Calculated properties

Compound	Symmetry	Case	Functional	Remark	Relative energy vs. the I4̄ ordering with 100% heteroatomic pairs [meV/atom]
NaLiB₂O₄	I4̄	I4̄ site ordering, fraction of unlike pairs = 33%	LAK	doubtful: it includes the strain energy of another functional's geometry	-2.633
TlInTe5	I-4	I-4 order with 33% unlike pairs	DFT-PBEsol	-	-1.425